Calculated properties

Formula & Symmetry & System & Theory & Remark & D(E) averaged from about 0.2 eV below to about 0.2 eV above E$_{F}$ [states/eV per atom] \\
\hline
Sr$_{4}$RhPt(001) surface & C2/c, monoclinic & film thickness 5.6 Å & WC & - & 0.496 \\
Ba$_{3}$Au$_{4}$Cu$_{2}$(001) surface & C2/m, monoclinic & film thickness 8.7 Å & r2SCAN+SOC & doubtful & 0.328 \\
La$_{5}$NS$_{4}$ & R$\bar{3}$m, rhombohedral & - & HISS & - & 0.367 \\
La$_{2}$Pd$_{2}$Sn(100) surface & P4/mbm, tetragonal & film thickness 7.8 Å & DFT-HSE06 & - & 0.502 \\
Ta$_{5}$Mo$_{2}$(0001) surface & R$\bar{3}$m, rhombohedral & film thickness 19.5 Å & HISS & - & 0.860 \\
Ti$_{4}$W & P2$_{1}$/m, monoclinic & - & HSE12s & - & 0.704 \\
MoAl(001) surface & Fd$\bar{3}$m, cubic & film thickness 7.7 Å & DFT-r2SCAN & - & 0.768 \\
Sc$_{3}$Zn$_{4}$Si$_{2}$(10$\bar{1}$0) surface & P$\bar{6}$2m, hexagonal & film thickness 11.1 Å & DFT-HSE06 & - & 0.268 \\
Pt$_{5}$Ge$_{2}$(001) surface & C2/c, monoclinic & film thickness 11.1 Å & DFT-PBEsol & - & 0.515 \\
TaRh$_{2}$Al(110) surface & P4/mmm, tetragonal & film thickness 8.1 Å & DFT (LDA) & - & 0.770 \\
TiAl$_{2}$(10$\bar{1}$0) surface & P6$_{3}$/mmc, hexagonal & film thickness 4.4 Å & r2SCAN+rVV10 & - & 0.899 \\
MgLaPd$_{2}$Zn(100) surface & I$\bar{4}$m2, tetragonal & film thickness 6.0 Å & DFT-PBEsol & - & 0.402 \\
InAuCuBi & P3m1 & (11-20) surface, 8.7 Å film & r2SCAN+SOC & - & 0.449 \\
Sc$_{2}$IrAl(110) surface & P4/mmm, tetragonal & film thickness 7.0 Å & DFT-r2SCAN & - & 0.648 \\
Y3CoTe & P21/m & (010) surface, 3.9 Å film & HISS+SOC & - & 0.611 \\
Au2Al & Pnma & (100) surface, 10.2 Å film & DFT-HSE06 & doubtful & 0.286 \\